Calculations on CdIn2Se3S (P1) with HSE06 hybrid DFT yield a calculated energy band gap of 1.98 eV.
With HSE06 hybrid DFT, we obtain for monoclinic Ba2LaTaO6 (P2_1/c) a calculated energy band gap of 5.11 eV.
With HSE06 hybrid DFT, we obtain for orthorhombic Ca2TaN3 (Cmce) a calculated energy band gap of 2.96 eV.
With HSE06 hybrid DFT, we obtain for cubic Pd3CrSe4 (P-43m) a calculated energy band gap of 0.00 eV.